First-principles data

compound	symmetry	system	theory	remark	result
cubic La2O3	Ia-3	Nb on La's site, on the 24d site with 6 O neighbours at a mean 2.45 Å	r2SCAN	may be far off, from a poor partition	QTAIM charge of the Nb atom with the defect in the +2 charge state 2.81 e; QTAIM charge of the Nb atom with the defect in the +1 charge state 2.45 e; QTAIM charge of the Nb atom with the defect in the 0 charge state 1.88 e; QTAIM charge of the Nb atom with the defect in the -1 charge state 1.52 e; QTAIM charge of the Nb atom with the defect in the -2 charge state 1.53 e
cubic ordered Ga₀.₇₅Al₀.₂₅P	P4̄3m, cubic	niobium-on-gallium substitution (Nb_Ga), ordered phase of the alloy	r2SCAN	this charge state isn't settled	QTAIM charge of the Nb atom with the defect in the -1 charge state 1.22 e